crystal; space group; method; result
Sr2MnMoO6; P21/c; Boltzmann equation in r²SCAN+U; "κC/(κP + κC) at T = 300 K (r2SCAN+U phonon BTE) 21.09 %; mean phonon Γ/ω at 300 K (r2SCAN+U BTE) 3.93 %"
TaVO4; I41md; Boltzmann equation in r²SCAN+U; "κC/(κP + κC) at T = 300 K (r2SCAN+U phonon BTE) 4.52 %; mean phonon Γ/ω at 300 K (r2SCAN+U BTE) 1.73 %"
Mn2Ge3O8; C2/m; Boltzmann equation in r²SCAN+U; "κC/(κP + κC) at T = 300 K (r2SCAN+U phonon BTE) 3.78 %; mean phonon Γ/ω at 300 K (r2SCAN+U BTE) 1.74 %"
MnF3; C2/c; Boltzmann equation in r²SCAN+U; "κC/(κP + κC) at T = 300 K (r2SCAN+U phonon BTE) 8.88 %; r2SCAN+U average phonon linewidth-to-frequency ratio at 300 K 3.1 %"
Ca2NiWO6; P21/c; Boltzmann equation in r²SCAN+U; "κC/(κP + κC) at T = 300 K (r2SCAN+U phonon BTE) 9.36 %; mean phonon Γ/ω at 300 K (r2SCAN+U BTE) 2.10 %"
Ni2Te3O8; C2/c; Boltzmann equation in r²SCAN+U; "κC/(κP + κC) at T = 300 K (r2SCAN+U phonon BTE) 10.00 %; mean phonon Γ/ω at 300 K (r2SCAN+U BTE) 2.20 %"
FeSbO4; Cmmm; Boltzmann equation in r²SCAN+U; "κC/(κP + κC) at T = 300 K (r2SCAN+U phonon BTE) 1.00 %; mean phonon Γ/ω at 300 K (r2SCAN+U BTE) 1.00 %"
Mg3MnO4; I4/mmm; Boltzmann equation in r²SCAN+U; "κC/(κP + κC) at T = 300 K (r2SCAN+U phonon BTE) 2.74 %; r2SCAN+U average phonon linewidth-to-frequency ratio at 300 K 1.4 %"
ScMoO4; Pbcn; Boltzmann equation in r²SCAN+U; "κC/(κP + κC) at T = 300 K (r2SCAN+U phonon BTE) 9.62 %; mean phonon Γ/ω at 300 K (r2SCAN+U BTE) 2.22 %"
CuWO3F2; P21/m; Boltzmann equation in r²SCAN+U; "κC/(κP + κC) at T = 300 K (r2SCAN+U phonon BTE) 14.93 %; r2SCAN+U average phonon linewidth-to-frequency ratio at 300 K 4.0 %"
Cu2Al6O5(BO3)4; Cm; Boltzmann equation in r²SCAN+U; "κC/(κP + κC) at T = 300 K (r2SCAN+U phonon BTE) 13.48 %; mean phonon Γ/ω at 300 K (r2SCAN+U BTE) 2.11 %"
Zn2Ni3O8; C2/m; Boltzmann equation in r²SCAN+U; "κC/(κP + κC) at T = 300 K (r2SCAN+U phonon BTE) 1.75 %; r2SCAN+U Boltzmann-transport phonon thermal conductivity anisotropy factor (highest/lowest direction) at T = 300 K 1.75; smallest principal value of the lattice thermal conductivity tensor at 300 K from the Boltzmann transport equation with r²SCAN+U 12.72 W m-1 K-1; r2SCAN+U average phonon linewidth-to-frequency ratio at 300 K 1.1 %; κl,avg at T = 300 K from r²SCAN+U 17.47 W m-1 K-1"
Ba2Fe2O5; P4/mmm; Boltzmann equation in r²SCAN+U; "κC/(κP + κC) at T = 300 K (r2SCAN+U phonon BTE) 8.64 %; r2SCAN+U average phonon linewidth-to-frequency ratio at 300 K 3.5 %"
Cr4O(PO4)2; P21/c; Boltzmann equation in r²SCAN+U; "κC/(κP + κC) at T = 300 K (r2SCAN+U phonon BTE) 16.77 %; mean phonon Γ/ω at 300 K (r2SCAN+U BTE) 2.23 %"
murdochite-type Ni6MnO8; Fm-3m; Boltzmann equation in r²SCAN+U; "κC/(κP + κC) at T = 300 K (r2SCAN+U phonon BTE) 2.94 %; mean phonon Γ/ω at 300 K (r2SCAN+U BTE) 1.59 %"
LiMnVO4; Cmcm; Boltzmann equation in r²SCAN+U; "κC/(κP + κC) at T = 300 K (r2SCAN+U phonon BTE) 6.80 %; mean phonon Γ/ω at 300 K (r2SCAN+U BTE) 4.21 %"
9R-BaMnO3; R-3m; Boltzmann equation in r²SCAN+U; "κC/(κP + κC) at T = 300 K (r2SCAN+U phonon BTE) 5.00 %; mean phonon Γ/ω at 300 K (r2SCAN+U BTE) 1.50 %"
MnPd3O6; Cmmm; Boltzmann equation in r²SCAN+U; "κC/(κP + κC) at T = 300 K (r2SCAN+U phonon BTE) 1.00 %; mean phonon Γ/ω at 300 K (r2SCAN+U BTE) 0.88 %"
Bi2CuFeO6; R3; Boltzmann equation in r²SCAN+U; "κC/(κP + κC) at T = 300 K (r2SCAN+U phonon BTE) 13.49 %; mean phonon Γ/ω at 300 K (r2SCAN+U BTE) 4.42 %"
wolframite-type NiMoO4; -; Boltzmann equation in r²SCAN+U; "κC/(κP + κC) at T = 300 K (r2SCAN+U phonon BTE) 4.40 %; r2SCAN+U average phonon linewidth-to-frequency ratio at 300 K 1.9 %"
VO; Pmmn; Boltzmann equation in r²SCAN+U; "κC/(κP + κC) at T = 300 K (r2SCAN+U phonon BTE) 0.00 %; mean phonon Γ/ω at 300 K (r2SCAN+U BTE) 0.50 %"
NiSb2O4; P42/mbc; Boltzmann equation in r²SCAN+U; "κC/(κP + κC) at T = 300 K (r2SCAN+U phonon BTE) 9.64 %; mean phonon Γ/ω at 300 K (r2SCAN+U BTE) 2.02 %"
Ba4Mn3O10; Cmce; Boltzmann equation in r²SCAN+U; "κC/(κP + κC) at T = 300 K (r2SCAN+U phonon BTE) 13.00 %; r2SCAN+U average phonon linewidth-to-frequency ratio at 300 K 1.9 %"
BaFe(PO4)F2; P21/c; Boltzmann equation in r²SCAN+U; "κC/(κP + κC) at T = 300 K (r2SCAN+U phonon BTE) 19.22 %; r2SCAN+U average phonon linewidth-to-frequency ratio at 300 K 2.5 %"
BaCoO2; P3121; Boltzmann equation in r²SCAN+U+rVV10; "κC/(κP + κC) at T = 300 K (r2SCAN+U phonon BTE) 10.26 %; mean phonon Γ/ω at 300 K (r2SCAN+U BTE) 3.09 %"
SnV3O8; P1; Boltzmann equation in r²SCAN+U; "κC/(κP + κC) at T = 300 K (r2SCAN+U phonon BTE) 4.00 %; mean phonon Γ/ω at 300 K (r2SCAN+U BTE) 1.30 %"
Gd3FeO6; Cmc21; Boltzmann equation in r²SCAN+U; "κC/(κP + κC) at T = 300 K (r2SCAN+U phonon BTE) 8.00 %; r2SCAN+U average phonon linewidth-to-frequency ratio at 300 K 2.1 %"
Pb5Ti5O14; P1; Boltzmann equation in r²SCAN+U; "κC/(κP + κC) at T = 300 K (r2SCAN+U phonon BTE) 38.12 %; r2SCAN+U Boltzmann-transport phonon thermal conductivity anisotropy factor (highest/lowest direction) at T = 300 K 1.90; smallest principal value of the lattice thermal conductivity tensor at 300 K from the Boltzmann transport equation with r²SCAN+U 1.36 W m-1 K-1; mean phonon Γ/ω at 300 K (r2SCAN+U BTE) 5.14 %; r2SCAN+U BTE lattice thermal conductivity κ_lat at 300 K, averaged over x, y and z 2.06 W m-1 K-1"
GdMnO3; Pnma; Boltzmann equation in r²SCAN+U; "κC/(κP + κC) at T = 300 K (r2SCAN+U phonon BTE) 7.25 %; r2SCAN+U average phonon linewidth-to-frequency ratio at 300 K 1.9 %"